HSE06 ΔSCF on r2SCAN+rVV10 geometries predicts that a surface Zr atom (bonded to 6 O, and to F of the adsorbate; 1.6 Å below the adsorbate-free surface's top heavy atom; one of 3 alike) beside reacted NF3 (split into NO (with O from the slab, with no bond to the surface) and 3 × F (on Zr)) on clean (1̄11) face of ZrO₂ in the monoclinic phase (coverage 0.75 per nm²) (remark: its lab check passed, but had no case like this; its calibration, in a metal, may not carry over; other products may be lower; less sure for a transition metal in a compound) has a core-level Zr 3d5/2 binding energy (from the vacuum level of the adsorbate-free surface, calibrated to one measured line) of 187.01 eV.